Q: What does PBEsol ΔSCF on r2SCAN+rVV10 geometries give for a surface Ge atom (bonded to 3 Si, and to Si of the adsorbate; 0.4 Å below the adsorbate-free surface's top heavy atom) beside reacted SiH2Cl2 (split into ClH2Si (on Ge) and Cl (on Si)) on bare Si0.5Ge0.5(100) in the p(2×2) buckled-dimer reconstruction (surface coverage 0.82 nm⁻²) (remark: its lab check passed, but had no case like this; one random arrangement of the alloy; a 3p hole stands in for the 3d one; other products may be lower)?
A: The core-level Ge 3d5/2 binding energy (from the vacuum level of the adsorbate-free surface, calibrated to one measured line) is 34.06 eV and the core-level Ge 3d5/2 binding-energy shift (relative to the substrate's own line) is 0.13 eV.

Task: estimate the PBEsol ΔSCF on r2SCAN+rVV10 geometries result for a surface Ge atom (bonded to 2 Ge, and to Mo of the adsorbate; 0.1 Å below the adsorbate-free surface's top heavy atom) beside the adsorbed product of the step MoO2Cl* → MoO2* + Cl* (earlier: MoO2Cl2 dissociates at its bond to Cl) on clean (100) surface of germanium with p(2×2) ordering of buckled dimers (surface coverage 0.78 nm⁻²) (remark: its lab check passed, but had no case like this; a 3p hole stands in for the 3d one; the product may have lower forms).
Answer: core-level Ge 3d5/2 binding energy (from the vacuum level of the adsorbate-free surface, calibrated to one measured line) 33.76 eV and core-level Ge 3d5/2 binding-energy shift (relative to the substrate's own line) -0.07 eV